Task: estimate the r2SCAN ΔSCF on r2SCAN+rVV10 geometries result for a surface Y atom (bonded to 5 O, and to F of the adsorbate; 1.2 Å below the adsorbate-free surface's top heavy atom) beside reacted hexafluoroacetylacetone (enol) (split into C5HF6O2 (on Y) and H (on O)) on bare bixbyite Y2O3(111) (coverage 0.52 per nm²) (remark: its lab check passed, but had no case like this; other products may be lower; less sure for a transition metal in a compound).
Answer: ΔBE(Y 3d5/2) vs. the substrate peak 0.23 eV, Y 3d5/2 initial-state shift vs. the substrate line 0.19 eV and final-state (screening) contribution to the Y 3d5/2 binding energy shift from the substrate line 0.04 eV